First-principles data

Formula	Functional	Mean atomic volume [Å3/atom]
γ-tritin tetranitride	r2SCANh	13.0